DFT results

We ran HSE06+D3(BJ) on Hf₂TiSSe₅ (space group No. 156) and found that its computed largest energy gap near the Fermi level is 0.569 eV and its computed HOMO-LUMO gap is 0.569 eV. When TiRhZn (space group No. 63) is calculated with PET-OMat-S (machine-learned potential), the volume per atom is 15 A^3/atom. When Mg₄ZnGa (space group No. 123) is calculated with PBEsol, the bulk modulus B0 is 45 GPa. When a (010)-oriented CdZn₃Se₂Te₂ surface (space group No. 8) (8.4 Å film) is calculated with r2SCAN, the CBM depth below vacuum is 3.6 eV. When the point defect v_{Ge} (q = 0) (12-fold site) in Sc₁₀Ge₄N₃ (space group No. 139) (34-atom cell) is calculated with HSEsol, the N(E) within ~0.4 eV of EF is 0.548 states/eV per atom. We ran TASK on a (010)-oriented FeSeS surface (space group No. 14) (5.5 Å film) and found that its ionisation energy is 4.7 eV. We ran rVV10 on a sheet of ScTl5S4 (space group C2/m) (2 layers) (remark: doubtful: the cells may differ in a second way, such as a distortion that only some of them made, so their differences needn't come from the stated change) and found that its ionisation energy is 4.5 eV. We ran PBEsol on TiNbCN (space group No. 109) and found that its enthalpy of formation is -1.2 eV/atom. When the point defect Sb_{Mo} (site 2 of 2) in TiMo₂S₆ (space group No. 8) (1 in 6) is calculated with r2SCAN+D3(BJ), the N(E) within ~0.4 eV of EF is 0.317 states/eV per atom. We ran SCAN+rVV10 on Cd substituting for Be in BeO (space group P42/mnm) (1 in 32) and found that its computed largest energy gap near the Fermi level is 6.413 eV and its computed HOMO-LUMO gap is 6.413 eV. Experiment gives undoped BeO (P63mc) a band gap of 10.6 eV. When the point defect v_{Co} (q = 0) (8-fold site) in TaCo₆Al₅ (space group No. 65) (36-atom cell, from the pure elements) is calculated with PET-OMat-S (machine-learned potential), the defect formation energy is 1.2 eV. When a (100)-oriented Nb₂Al₃ surface (space group No. 12) (6.9 Å film) is calculated with PBEsol, the computed electronic band gap is 0.0 eV.